Simulation summary

With HSE06 hybrid DFT, we obtain for K6OSeS [P3m1] (1 + 1 superlattice) a strong-absorption onset (α = 10 μm⁻¹) of 3.900 eV, a reflectance R at λ = 589 nm of 9.577 %, an index of refraction n for 589 nm light of 1.896, a k (589 nm) of 0.000, an index of refraction n for 193 nm light of 2.328 and a k (193 nm) of 1.395.
Calculations on Mo2RhNi [Pmmn] with r2SCAN meta-GGA yield an E_form of -0.1 eV/atom.
Calculations on Mg3ZnSeSTe2 [Pm] (2 + 2 superlattice) with r2SCAN meta-GGA yield a calculated bandgap of 1.9 eV.
Calculations on Ca2Sn4Se3S3 [P2/m] (1 + 1 superlattice) with HLE17 yield a calculated bandgap of 1.2 eV.
Calculations on ZrSnS2TeSe [Pc] (2 + 2 superlattice) with DFT (PBEsol) yield a mean separation ⟨d⟩ between selenium and its 3 closest neighbors of 2.718 angstrom and a mean separation ⟨d⟩ between tellurium and its 3 closest neighbors of 2.945 angstrom.
Calculations on TaNbB3 [Amm2] (1 + 1 superlattice) with PET-OMat-S (machine-learned potential) yield an E_form of -0.7 eV/atom.
Calculations on GdInO3 [P-3m1] (2 + 2 superlattice) with DSH yield a calculated bandgap of 3.5 eV.
Calculations on MoCoNi3 [Cm] with HSE06 hybrid DFT yield a net spin moment of 0.5 μ_B/atom.